{"formula": "Ba3ZrO5", "sg": "Pnma", "xc": "r2SCAN meta-GGA", "ρ [g/cm³]": 5.63, "energy above the lowest-energy combination of other phases [meV atom⁻¹]": 119, "cohesion energy [eV/atom]": 6.01}
{"formula": "alpha-trisilicon tetranitride", "measured": "density = 3.2 g/cm³ (α, ceramic, hot pressed), cohesive energy = 3993.2 kJ/mol (α)", "xc": "r2SCAN meta-GGA", "ρ [g/cm³]": 3.19, "cohesion energy [eV/atom]": 6.02}
{"formula": "Pd2InF7", "sg": "#2", "xc": "r2SCAN meta-GGA", "ρ [g/cm³]": 5.46, "energy above the lowest-energy combination of other phases [meV atom⁻¹]": 44, "cohesion energy [eV/atom]": 3.60}
{"formula": "Rb2(NH2)Cl", "sg": "#26", "xc": "r2SCAN+rVV10", "ρ [g/cm³]": 3.18, "energy above the lowest-energy combination of other phases [meV atom⁻¹]": 18, "cohesion energy [eV/atom]": 3.11}